First-principles data

An O atom (bonded to H and C; donating an H bond to O) of intact adsorbed acetylacetone (enol) on hydroxylated monoclinic HfO2(001) surface (7.6 bridging OH/nm²) (surface concentration Γ = 0.95 nm⁻²) was studied in PBEsol ΔSCF on r²SCAN+rVV10 geometries (remark: its lab check passed, but had no case like this; at best metastable, as a reacted form is lower), where its core-level O 1s binding energy (from the vacuum level of the adsorbate-free surface, calibrated to one measured line) equals 537.98 eV and its core-level O 1s binding-energy shift (relative to the substrate's own line) equals 2.57 eV.
Fe_i in ferroelectric LiTaO3 (dopant-favourable growth limit, μ_Fe − μ_Fe(elemental) = 0 eV) was studied in r²SCAN with HSE06 band edges (remark: a lower state may be missing; an unsure finite-size correction; not checked against measurements), where its formation energy with Fermi level at valence band top (charge +6) equals -11.80 eV.
The C_O–Ga_Hf center in hafnium zirconium oxide (HfZrO4) [Pc] (polar orthorhombic phase, alternating Hf/Zr (001) layers, charge state 0, S = 1/2, O site coordinated by 2 Hf and 1 Zr (average distance 2.11 Å), approximately C1 symmetry) was studied in HSE06 (remark: this charge is never the stable one), where its net spin on all the C atoms equals 0.76 electrons, its net spin on all the Ga atoms equals 0.01 electrons, its net spin on all the Hf atoms equals 0.01 electrons, its net spin on all the O atoms equals 0.20 electrons and its net spin on all the Zr atoms equals 0.01 electrons.
Solute Pd atoms in niobium nitride (Nb2N) [P-31m] (chemical-potential range limited by precipitation of the pure elements or by vacancies forming spontaneously, without other compounds as competing phases) was studied in optB86b-vdW on r²SCAN geometries (remark: not checked against measurements; a lower, disordered structure isn't counted; this route is in doubt), where its equilibrium activation energy of diffusion as an interstitial, from its most stable site (Nb-rich) equals 3.83 eV and its equilibrium activation energy of diffusion as an interstitial, from its most stable site (N-rich) equals 5.41 eV.
Within ωB97M-V//ωB97X-D3(BJ), gaseous Cr(C6H6)⁻ (sextet, in loosely held pieces, anion of: (benzene)chromium) is found to have an electronic energy of the octet relative to the sextet of 1.07 eV.
Within RPBE//r²SCAN+rVV10, the reaction O-H* + La(iPrCp)3 → O-La(iPrCp)2* + iPrCpH (first ligand exchange) on α-cristobalite SiO2(101) at a hydroxyl coverage of 4.9 nm⁻² (one OH per silanol Si) (1.63 nm² supercell) (remark: not checked against measurements) is found to have an adsorption energy before reaction (negative if bound) of 0.46 eV, a reaction energy (from the separated reactants to the separated products) of 0.21 eV, a reaction energy (from the separated reactants to the separated products, at the best site found) of -0.25 eV, a reaction energy (from the separated reactants to the adsorbed products, before desorption) of 0.42 eV and a desorption energy of the gaseous product of -0.21 eV.
Within r2SCAN, an O atom (bonded to 1 In and 3 Zn; 3.29 Å from the defect) at an O vacancy (charge 0; the missing O was bonded to 1 In and 2 Zn; nearest metals Zn at 1.6 Å, Zn at 1.7 Å, In at 1.8 Å, Zn at 2.8 Å and In at 3.0 Å) in amorphous indium gallium zinc oxide with an atomic ratio of In:Ga:Zn = 1:1:4 (remark: such values missed their lab check; a learned potential made the glass) is found to have a quadrupole coupling C_Q of ¹⁷O of -1.26 MHz and a field-gradient asymmetry η of 0.61.
Within rev-vdW-DF2, SiCl4 adsorbed on Si-terminated PtSi(011) (b < a < c) precovered with 17.7 Pt nm⁻² (surface cell area 1.58 nm²) is found to have a shortest bond from adsorbate Cl to surface Pt of 2.81 Å and a longest Cl-Si bond length within the adsorbate of 2.06 Å.
Within r²SCAN with semicore states, an O atom (bonded to 3 Ga at 1.82 to 1.95 Å) in a-InGaO (In:Ga = 1:2) (quenched structure 7, no defects) (remark: such values missed their lab check; a learned potential made the glass) is found to have a quadrupole coupling C_Q of ¹⁷O of 5.45 MHz.
oxygen-deficient tetragonal Hf0.75Zr0.25O2 (P42/nmc), 6.25% of O sites vacant with no charge compensation (zero external stress, random alloy modelled by one Hf24Zr8O60 SQS) was studied in r²SCAN+rVV10 (remark: this method missed its lab check), where its energy relative to the polar Pca21 phase equals 48.5 meV per formula unit.
an oxygen vacancy close to the interface between SiO2 and the polar faces of 4H-SiC (model 3) (0.6 Å into the amorphous SiO2 from interface 2, the C face, (000-1), of 4H-SiC against SiO2, total charge +1, reaction: among the atoms of Si-H-C, a step that breaks C-H and Si-H and forms C-Si and O-H) was studied in HSE06 + transition-state theory with a kT/h prefactor (remark: one path at one site in one model; a more direct path may be much lower; the products have a lower arrangement; not checked against measurements), where its log10 of the zero-point-corrected reverse rate per second (at 125 °C) equals 0.7 and its log10 of the zero-point-corrected reverse rate per second (at 400 °C) equals 5.9.
the aqueous Zn(OH)(H2O)2-TeH + HBr reaction (Zn–Te cleavage, ZnTe cluster model) (via initial addition of the incoming ligand to the metal, 1 M etchant as a preformed complex, 3 added explicit waters) was studied in r²SCAN-D4/SMD//B3LYP-D4 (remark: this method missed its lab check; the change with temperature is unreliable; the metal has fewer neighbors than in many solids, so may react far more easily than its film; the metal may hold too few waters; ωB97M-V's barriers on metals are below measured ones), where its log10 of the Eyring rate per bond in s⁻¹ (80 °C, 1 mol/L of preassociated etchant) equals 5.6.
MoCp(CO)2(NO) adsorbed on Mo(321) precovered with 10.8 O per nm² (1.67 nm² cell) was studied in rev-vdW-DF2 (remark: this method missed its lab check on clean surfaces), where its adsorption energy (negative if bound) equals -3.13 eV.
Within r²SCAN+rVV10, Ta5 cluster on Rh(111) (lowest-energy geometry found, no chemical reaction with the support) (remark: this method missed its lab check; the program warned about an electronic state; the slab's magnetism may be an artefact) is found to have a binding energy per atom against isolated adatoms (positive if bound) of -0.22 eV, an energy to detach one atom as an isolated adatom of -0.13 eV, an energy per atom relative to the bulk metal of 0.44 eV, a binding energy per atom against free atoms (positive if bound) of 7.87 eV and an energy to split into adsorbed clusters of 3 and 2 atoms of 0.20 eV.
rutile-structured TiO2 with Ti-site co-substitution of 1 La and 1 P per 16-f.u. supercell (space group P1, fully optimized lattice, most stable atomic arrangement found) was studied in DD-PBE0 on r²SCAN+rVV10 geometries (remark: not checked against measurements; the rutile cell is partly reconstructed; the rutile cell can't hold a distortion that may lower it), where its theoretical band gap equals 3.55 eV.
Within rev-vdW-DF2, solid Pt(C8H5F3NO)2 (C8H5F3NO has SMILES [O-]C(=Cc1ccccn1)C(F)(F)F) (molecular solid, space group: P-1, formula units per primitive cell: 2) (remark: this method missed its lab check on differences between like compounds; probably too high, as the crystal has no thermal expansion or disorder) is found to have a sublimation entropy at 298 K and 1 bar of 246 J/(mol K).
a single Si vacancy in the near-interface region of Si4O5N2 on (001)-oriented Si (1.0 Å from interface 1 on the Si side) was studied in r2SCAN (remark: one site in one model; the same calculation in HSE06 missed its lab check), where its transition level above valence band of Si (+1/0) equals 0.17 eV.
Within r2SCAN, an O atom (neighbours Ga at 1.91 Å (which has 5 O), In at 2.07 Å (5 O), In at 2.17 Å (5 O); 2.17 Å from the defect) at an O vacancy (charge 0; the missing O was bonded to 3 In and 1 Ga; nearest metals In at 1.8 Å, In at 2.0 Å, Ga at 2.1 Å, In at 2.7 Å and Ga at 3.7 Å) in a-InGaO (In:Ga = 3:1) (remark: such values missed their lab check; a learned potential made the glass; it may ionize in a larger cell) is found to have a quadrupole coupling C_Q of ¹⁷O of 6.30 MHz and a field-gradient asymmetry η of 0.28.
dissociation of adsorbed Al(dmap)Cl2 into adsorbed AlCl2 and adsorbed dmap on Al-terminated NiAl(100) (dmap: 1-dimethylamino-2-propoxide) was studied in rev-vdW-DF2 (remark: this method puts whole depositions too far uphill), where its reaction energy (each species adsorbed separately) equals 0.24 eV.
Within PBEsol on HSE06 geometries, F on O's site next to a vacancy of O in θ-Al2O3 [C2/m] (charge 0, spin 1/2, on the O site with 3 Al at a mean 1.83 Å and the O site with 3 Al at a mean 1.79 Å, about C1 symmetry, nucleus: Al with 5 O at 1.88 to 2.04 Å, 2.84 Å from the atom with the most spin) is found to have a quadrupole coupling eQVzz/h of ²⁷Al of -4.03 MHz and a net spin on the atom (in its Voronoi cell) of 0.221 electrons.
Within HSE06, V_N + Cl near the Al2O3/Al0.25Ga0.75N(0001) interface (depth 1.5 Å in the Al0.25Ga0.75N, Ga-polar (0001) face against Al2O3, interface 1) (remark: one site in one model; the defect moves or rebonds away from this site; not checked against measurements) is found to have a passivation reaction energy (negative if exothermic) exchanging atoms with Cl2 molecules (Fermi level at mid-gap of Al0.25Ga0.75N) of -0.61 eV and a passivation reaction energy (negative if exothermic) from HCl, releasing 1/2 H2 (Fermi level at mid-gap of Al0.25Ga0.75N) of 0.37 eV.
The C_P–V_P center in cubic InP [F-43m] (most stable configuration of each charge state) was studied in HSE06, where its change in formation energy at a hydrostatic volume change of -1.5% (charge +2, Fermi level at the valence band top) equals 14 meV, its change in formation energy at a hydrostatic volume change of +1.5% (charge +2, Fermi level at the valence band top) equals -23 meV, its change in formation energy at -2% biaxial strain in the (001) plane in the most favourable orientation (charge +2, Fermi level at the valence band top) equals 112 meV, its change in formation energy at +2% biaxial strain in the (001) plane in the most favourable orientation (charge +2, Fermi level at the valence band top) equals 158 meV, its change in formation energy at -1% strain under uniaxial stress along [110] in the most favourable orientation (charge +2, Fermi level at the valence band top) equals 99 meV and its change in formation energy at +1% strain under uniaxial stress along [110] in the most favourable orientation (charge +2, Fermi level at the valence band top) equals 32 meV.
Within HISS, a (V_O + 2F) defect near the interface of HfSiO4 with the Si(001) substrate (0.4 Å inside the amorphous HfSiO4 layer from interface 1, the top (001) Si face) (remark: one site in one model; not checked against measurements) is found to have a passivation reaction energy (negative if exothermic) exchanging atoms with F2 molecules (Fermi level at mid-gap of Si) of -9.12 eV and a passivation reaction energy (negative if exothermic) from 2 HF, releasing H2 (Fermi level at mid-gap of Si) of -3.04 eV.
Within r2SCAN, an O atom (bonded to 2 In and 1 Zn; 3.85 Å from the defect) at an O vacancy holding one H (charge +1; as H on metal; the missing O was bonded to 1 In and 3 Zn; nearest metals Zn at 1.7 Å, In at 1.9 Å, Zn at 2.2 Å, Zn at 2.7 Å and In at 3.3 Å) in a-InZnO (In:Zn = 1:2) (remark: such values missed their lab check; a learned potential made the glass) is found to have a quadrupole coupling C_Q of ¹⁷O of 4.67 MHz and a field-gradient asymmetry η of 0.46.